Simulation summary

| formula | space group | system | functional | result |
|---|---|---|---|---|
| In₂GaAlO₆ | #8 | - | MACE-MPA-0+D3(BJ) (machine-learned potential) | wavenumber of the lowest-lying optical phonon at the Brillouin zone centre (negative if imaginary) 59.58 cm^-1 |
| Mo₄AlS₈ | #216 | P = 1.5 GPa | hybrid DFT (HSE06) | computed VBM–CBM gap 0.00 eV |